DFT results

[PET-MAD-S 1.6 (machine-learned potential)] orthorhombic In8P5As2Sb (Amm2, no. 38), neutral interstitial H atom, relative to the pure elements, supercell of 32 atoms: ΔEf = 0.89 eV
[EAM (force field)] rhombohedral PtAg3(11-20) (R-3m, no. 166), 5.6 Å thick layer: specific surface energy = 1.39 J m⁻²